Within rev-vdW-DF2, the elementary step Zr(C₂H₅)I₃* → Zr(C₂H₄)I₃* + H* on D0₂₃-type ZrAl₃(110) with Al termination (remark: this method missed its lab check; the barrier may be too low, as DFT didn't follow the whole path) is found to have an activation energy from the adsorbed reactant of 0.70 eV. Within RPBE//rev-vdW-DF2, dissociation of adsorbed Rh(CH₂CHCH₂) into Rh* and CH₂CHCH₂* on Rh(100) (remark: an earlier saddle may be higher) is found to have an activation energy from the adsorbed reactant of 0.35 eV. Si₂H₆(a) → SiH₃SiH₂(a) + H(a) on the Ru(0001) surface with a preadsorbed chlorine density of 5.9 atoms/nm² (1.02 nm² cell) was studied in r²SCAN+rVV10//rev-vdW-DF2 (remark: the same calculation in rev-vdW-DF2 missed its lab check on clean surfaces' barriers; an adsorbate has partly split; it may split as it lands), where its activation energy from the adsorbed reactant equals 0.06 eV. the reaction COH* → OH* + C* on Ir(100) was studied in rev-vdW-DF2 (remark: this method missed its lab check), where its activation energy from the adsorbed reactant equals 1.34 eV. the reaction CCO* → C2* + O* on Mo(321) precovered with 18.9 O per nm² (1.11 nm² cell) was studied in rev-vdW-DF2 (remark: this method missed its lab check on clean surfaces' barriers; the surface itself rearranges; the layer rearranges into a lower form than its reference; an adsorbed state may be short-lived; the layer has a lower arrangement that the search missed; the barrier may be too high, as the path starts above the reactants' lowest state; counts from the reactant's rearranged layer; the top may be too high, as its layer is in a higher form than the reactant's; may include a further rebuilding of the surface), where its activation energy from the adsorbed reactant equals 3.43 eV.